Computed values

| Compound | Space group | System | Method | Remark | Result |
|---|---|---|---|---|---|
| one Nb atom on a free-standing 1H-MoTe2 sheet with an isolated Mo vacancy | - | - | RPBE on r2SCAN+rVV10 geometries | not checked against measurements; leaving the opening costs more | penetration barrier through the sheet from the most stable site 7.04 eV |
| (0001) surface of α-quartz (SiO2) with 9.7 geminal silanol groups per nm² | - | C atom (in C6H20AlN3; bonded to 3 H and N; C-N 1.45 Å) of reacted Al(NMe2)3 (turned into C6H20AlN3 (with H2 from the slab, on O)), coverage 0.70 per nm² | HSE06 ΔSCF on r2SCAN+rVV10 geometries | its lab check passed, but had no case like this; other products may be lower | C 1s binding energy (referenced to the vacuum level of the adsorbate-free surface, calibrated to one measured line) 291.21 eV |
| aqueous conversion of [Ce(C5H7O2)(OH)(H2O)6]²⁺ (tricapped trigonal prismatic, singlet, ligand bound by 2 carbonyl O) to [Ce(C5H7O2)(OH)(H2O)4]²⁺ (capped trigonal prismatic, singlet, ligand bound by 2 carbonyl O) | - | balanced by liquid water; ligand, in any protonation state: acetylacetonate | PBE0-D3(BJ)/SMD//B3LYP-D4 with no outer waters | not checked against measurements | standard ΔG at 25 °C -15.1 kJ mol⁻¹ |
| oxygen-vacancy–nitrogen complex near the interface of an amorphous Al2O3 film on amorphous InGaZnO4 | - | 6.4 Å into the amorphous InGaZnO4 from interface 1 | HISS | one site in one model; a metastable level in HSE06; the passivant doesn't stay bonded at the defect; includes a wider rearrangement of the stack; an unsure charge correction; its depth differs with its charge; the same calculation in HSE06 missed its lab check | thermodynamic transition level ε(+5/+4) relative to the valence band maximum of amorphous InGaZnO4 2.37 eV |
| a-InZnO (In:Zn = 2:1) | - | O atom (bonded to 3 In and 1 Zn at 2.01 to 2.23 Å), defect-free, quenched sample 4 | r2SCAN with semicore states | such values missed their lab check; a learned potential made the glass | C_Q (e²qQ/h) of ¹⁷O 2.24 MHz |
| an O vacancy with added H near the interface of Al-doped HfO2/SiO2 on Si(001) | - | 0.5 Å into the amorphous SiO2 from interface 2, the first interface of SiO2 with HfO2 | DFT-r2SCAN | one site in one model; includes a wider rearrangement of the stack; not checked against measurements | Eb,H (positive if bound) w.r.t. interstitial H 2.4 Å into amorphous SiO2 at EF = EV(Si) 0.30 eV; H binding energy, EF at the center of the Si band gap, reference interstitial H 2.4 Å into amorphous SiO2, positive when bound -0.45 eV |
| gas-phase reaction Hf(OMe)3(OtBu) → Hf(OMe)3 + OtBu | - | - | a collision-limit estimate on ωB97M(2)//PBE0-D3(BJ) | not checked against measurements | upper bound on log10(k∞/s⁻¹) at 200 °C -34.9; upper bound on log10(k∞/s⁻¹) at 300 °C -25.2; upper bound on log10(k∞/s⁻¹) at 400 °C -18.4 |
| Al(CH3)2Cl adsorbed on Al/Ni-terminated NiAl(110) precovered with 1.2 iPr-dad per nm² | - | 1.64 nm² cell, iPr-dad: 1,4-diisopropyl-1,4-diazabutadiene | r2SCAN+rVV10//rev-vdW-DF2 | the same calculation in rev-vdW-DF2 missed its lab check on clean surfaces | surface binding energy of the adsorbate, Eb (negative if bound) -1.52 eV |
| the gas-phase ligand exchange TaH2(CH3O)3 + AlH3 → TaH3(CH3O)2 + AlH2(CH3O) | - | - | PW6B95-D3(BJ)//ωB97X-D3(BJ) | not checked against measurements; the saddle lies below the separated products | Δ‡H at 298 K (singlet PES, referenced to separated reactants) -119.0 kJ mol⁻¹ |
| α-Ga2O3:Ti (R-3c) with 1.56% of Ga replaced by Ti (6.5 × 10^20 cm^-3) | - | periodic array of neutral dopants, at the undoped r2SCAN lattice, site symmetry 1, no spin-orbit coupling | TASK on r2SCAN geometries | the same calculation in HSE06 missed its lab check; another form is close in energy, and other methods may prefer it; other states lie between the host-like edges | computed ΔEg on doping (host-like band edges) 0.060 eV |
| ferroelectric orthorhombic hafnia | - | (Mg_{Hf} + Vac_{O}) complex, charge -1, spin 1/2, on the O site with 3 Hf at a mean 2.10 Å, about C1 symmetry, nucleus: O with 4 Hf at 2.10 to 2.32 Å, 2.2 Å from the atom with the most spin | DD-PBE0 on HSE06 geometries | the electron may be partly the host's own | ¹⁷O A_iso -17.7 MHz; axial component of the ¹⁷O hyperfine tensor, (A∥ − A_iso)/2 -4.71 MHz; ¹⁷O NQCC -1.03 MHz; spin density integrated over the atom's Voronoi cell 0.076 electrons |
| interfacial Ge dangling bond (Si₂Ge back-bonds) at SiO2 on unstrained Si0.5Ge0.5(001) | - | 0.5 Å into the Si0.5Ge0.5 from interface 2, total charge +1, reaction: Ge-H → bare Ge + H in a nearby bond | r2SCAN + transition-state theory with a kT/h prefactor | one path at one site in one model; the products have a lower arrangement; the same calculation in HSE06 missed its lab check | decadic logarithm of the ZPVE-corrected rate constant of the reverse reaction in s⁻¹ at 125 °C 7.0; decadic logarithm of the ZPVE-corrected rate constant of the reverse reaction in s⁻¹ at 400 °C 9.6 |
| alpha-Al2O3 | R-3c | C on O's site next to Ga on Al's site, charge +3, spin 1/2, about C1 symmetry, nucleus: O with 1 C at 1.42 Å and 3 Al at 1.95 to 2.08 Å, 1.42 Å from the atom with the most spin | DD-PBE0 on HSE06 geometries | - | ¹⁷O A_iso -10.7 MHz; axial component of the ¹⁷O hyperfine tensor, (A∥ − A_iso)/2 -14.1 MHz; ¹⁷O NQCC -7.88 MHz; spin density integrated over the atom's Voronoi cell 0.072 electrons |
| ZrSi2 | Cmcm | free-standing 0.99 nm thick (010) film, 6 atomic layers, both faces Si-terminated and cut 2.14 Å above the next Zr layer, 300 K, current along [001] | RPBE on rescaled r2SCAN geometries | not checked against measurements | ballistic conductance per unit width 10.6 G₀/nm; ballistic conductance per unit area 0.821 ×10¹⁵ S/m²; ballistic G/A as a fraction of the bulk value 2.16; σ/σ_bulk (same constant τ) 1.47 |
| amorphous In-Zn oxide (In:Zn = 1:5) | - | In atom (neighbours O at 2.07, 2.17, 2.23, 2.41 and 2.45 Å; H at 1.78 Å; nearest metal Zn at 2.98 Å; 1.78 Å from the defect) at interstitial H (charge -1; as H on metal; nearest metals In at 1.8 Å, Zn at 2.7 Å, In at 2.8 Å, Zn at 2.9 Å and Zn at 2.9 Å) | HSE06 ΔSCF on r2SCAN geometries | not checked against measurements; a learned potential made the glass; usually not the lowest form at this charge; includes a lasting rearrangement of the glass; without the cell's charged background, about 0.2 eV higher per unit of positive charge | In 3d core-level shift (CLS) from the mean In binding energy in the pristine film -0.17 eV |
| amorphous InGaZnO_x (In/Ga/Zn molar ratio 1/1/2) | - | Zn atom (bonded to 4 O; 2.46 Å from the defect) at interstitial H (charge -1; as a hydroxyl; nearest metals Ga at 2.3 Å, Zn at 2.5 Å, Ga at 2.5 Å, Ga at 2.8 Å and Zn at 3.0 Å) | DFT-r2SCAN | such values missed their lab check; a learned potential made the glass; metals trap two of the electrons, and in HSE06 such forms are almost never as stable as charge +1; includes a lasting rearrangement of the glass | zinc-67 quadrupolar coupling C_Q 9.2 MHz; quadrupolar asymmetry 0.30 |
| perovskite-type SrTiO3 co-doped on the Sr sublattice with 1 Bi and 1 Na per 8 formula units | - | lowest arrangement found, stress-free, space group P1 | r2SCAN+rVV10 | not checked against measurements; functionals give different space groups | effective coordination number (ECN) of sodium 10.2; maximum sodium offset with respect to its site in the ideal structure 0.13 Å; ⟨Bi–X⟩ bond length 2.441 Å; shortest nearest-neighbour bond length at Bi sites 2.229 Å; effective coordination number (ECN) of bismuth 6.4; maximum bismuth offset with respect to its site in the ideal structure 0.42 Å |
| β-Si3N4(0001) surface terminated with 6.0 NH2 and 6.0 NH per nm² | - | gain peak (mostly the C-H stretch of CH bonded to two C and Ru) in the infrared difference spectrum (after less before, reacting groups only, field normal to the surface, 20 cm-1 line width) of the step N-H* + RuCp2 → N-Ru(C5H5)* + CpH, 1.5 nm² cell | r2SCAN+rVV10 | such values missed their lab check in r2SCAN+rVV10; the product may have lower forms | harmonic vibrational frequency 3211 cm^-1 |
| reaction Cu(vtms)* → Cu* + vtms* on θ-CuAl2(101) | - | vtms: vinyltrimethylsilane, SiC5H12 | non-spin-polarized r2SCAN+rVV10//rev-vdW-DF2 in VASP | the same calculation in rev-vdW-DF2 missed its lab check; these minima needn't be the lowest | intrinsic forward barrier from the minimum immediately before the transition state 0.506 eV; reverse activation energy relative to the adjacent product-side local minimum 0.222 eV |
| bare Co(0001) | - | band of the C-C stretch of CH bonded to two C (the 2nd highest in wavenumber of 4 such; one mode per cell) at the reacting site after the step aniline → NHPh* + H* (aniline dissociates at a bond to H), 0.8 nm² cell | rev-vdW-DF2 | the product may have lower forms | mean bond length ⟨r⟩ of the stretching bonds 1.440 Å |
| ligand-exchange pathway from W(CH3)3F3 + Al(CH3)3 to W(CH3)4F2 + Al(CH3)2F in the gas phase | - | - | PBE0-D3(BJ)//ωB97X-D3(BJ) | not checked against measurements | relative enthalpy ΔH of the singlet TS in step 2 of 2 at 298 K (separated reactants as zero) -60.1 kJ mol⁻¹ |
| hydroxylated wurtzite ZnO(0001) (5.6 bridging OH/nm²) | - | surface Zn atom (bonded to 3 O, and to N of the adsorbate; 1.1 Å below the adsorbate-free surface's top heavy atom; one of 2 alike) beside the adsorbed product of the step O-H* + ZrCp(NMe2)3 → O-Zr(C5H5)(NMe2)2* + HNMe2, coverage 0.92 per nm² | PBEsol ΔSCF on r2SCAN+rVV10 geometries | its lab check passed, but had no case like this; the slab has an unscreened polarization field; the slab's own field lowers the top's lines by roughly 0.2 eV against the substrate's; its calibration, in a metal, may not carry over; the product may have lower forms | Zn 2p3/2 binding energy (referenced to the vacuum level of the adsorbate-free surface, calibrated to one measured line) 1024.09 eV |
| H-passivated Ge(100)-2×1 surface made up of H–Ge–Ge–H dimers | - | band of the torsion of CH3 bonded to N (4 modes per cell) at the reacting site after the step Ge-H* + Hf(NEtMe)4 → Ge-Hf(NEtMe)3* + HNEtMe, 1.3 nm² cell | r2SCAN+rVV10 | not checked against measurements; the product may have lower forms | IIR per cell (E ⊥ surface) 4.8 km/mol |
| amorphous InGaZnO4 with a surface OH density of 6.9 nm⁻² | - | loss peak (mostly the antisymmetric deformation of CH3 bonded to N; the higher in wavenumber of 2 such) in the infrared difference spectrum (after less before, reacting groups only, field normal to the surface, 20 cm-1 line width) of the step O-H* + O-SiMe2(NMe2)* → (O)2SiMe2* + HNMe2 (earlier: SiMe2(NMe2)2 binds at O-H and loses NMe2 as HNMe2), 1.2 nm² cell | r2SCAN+rVV10 | not checked against measurements; one small patch, and a learned potential made the glass; the product may have lower forms | infrared (IR) absorption intensity lost per simulation cell, as for one line of the same height 1.7 km/mol |
| interstitial fluorine impurity just beneath the (0001) face of titanium | - | 1.9 F atoms/nm², most stable site up to 2.15 Å deep | rev-vdW-DF2 | this method missed its lab check on pure metals; magnetic, but relaxed without spin | fluorine incorporation energy for μ_F = E(HF) − ½ E(H2) (gas-phase references, negative if exothermic) -0.40 eV; energy relative to the F adatom 2.52 eV |
| homogeneous gas-phase protolytic reaction between AlF3 and CH3SH producing Al(CH3S)F2 and HF | - | - | ωB97X-D3(BJ) | - | d(Al-F) for the reacting bond of reactant 1 1.64 Å; BO_Mayer(Al–F) of the reacting bond in reactant 1 1.15; Hirshfeld charge q_Al in reactant 1 0.86 e; length of the reacting H–S bond in the second reactant 1.34 Å; Mayer's bond order for the reacting hydrogen-sulfur bond in the second-listed reactant 0.98 |
| clean ZrN(100) surface | - | ordered monolayer of the amine C8H19N (R-NH2 → RNH2*, R = octyl) | optB88-vdW on rev-vdW-DF2 geometries | not checked against measurements; a small difference, which magnifies errors | differential reaction energy per molecule from 3.18 to 3.82 molecules/nm² (negative = favorable) -1.8 eV; differential reaction energy per molecule from 3.82 to 4.77 molecules/nm² (negative = favorable) -1.6 eV |
| the gas-phase abstraction VCl4 + CH3 → VCl3 + CH3Cl | - | - | PW6B95-D3(BJ)//ωB97X-D3(BJ) | the same calculation in ωB97M-V missed its lab check on transition metals' reaction enthalpies | ΔH of reaction at 298 K -70.1 kJ mol⁻¹ |
| gaseous GaMe3(thf) | - | name: trimethyl(tetrahydrofuran)gallium | ωB97X-D3(BJ) | - | distance between the central Ga atom and a coordinating C atom 1.994 Å; Ga–O separation 2.161 Å; min ∠C-Ga-C 118 °; maximum C–Ga–C valence angle 119 °; smallest angle subtended at gallium by its carbon and oxygen neighbours 97 °; maximum bond angle θ(C-Ga-O) 98 ° |
| diniobium nitride | P-31m, no. 162 | Ga_{N}, the lowest of the inequivalent sites | DFT-r2SCAN | not checked against measurements | E_sol(Ga) vs. bulk Ga and N2 5.85 eV |
| ordered Hf0.5Zr0.5O2 | Pc, no. 7 | (Y_{Zr} + Y_{Zr}) complex, polar orthorhombic phase, Hf and Zr in alternate (001) planes, charge -1, spin 1/2, about C1 symmetry, nucleus: Zr with 7 O at 1.98 to 2.27 Å, 3.09 Å from the atom with the most spin | DD-PBE0 on HSE06 geometries | this charge is never the stable one; the isotropic part lacks core polarization | ⁹¹Zr dipolar hyperfine term T (A∥ = a_iso + 2T) -0.27 MHz |
| near-interface O vacancy in SiO2/Si(001) | - | 0.1 Å into the Si from interface 1, total charge 0, reaction: Si-Si + HF → Si-F + H-Si | DFT-r2SCAN | one path at one site in one model; only H's modes are counted; not checked against measurements | zero-point energy correction to the forward activation energy, with hydrogen -0.149 eV; ZPE(TS) − ZPE(initial state), D isotope -0.105 eV; zero-point energy correction to the reverse barrier for hydrogen -0.098 eV; zero-point energy correction to the reverse barrier for deuterium -0.069 eV; zero-point energy contribution to ΔE of reaction, with hydrogen -0.051 eV; ΔZPE of reaction for D -0.036 eV |